Simulation summary

C dangling bond back-bonded to three Si atoms near the interface of SiO2 on the polar faces of 4H-SiC (model 3), 0.9 Å into the 4H-SiC from interface 2, the C face, (000-1), of 4H-SiC against SiO2 by HISS (remark: one site in one model; the same calculation in HSE06 failed its lab check) -> E(0/-1) − E_V in terms of the 4H-SiC valence band edge 2.24 eV